Calculated properties

PBEsol gives tetragonal Mg4Sb2S (I4/mmm, no. 139) a volume of 23.6 Å³/atom.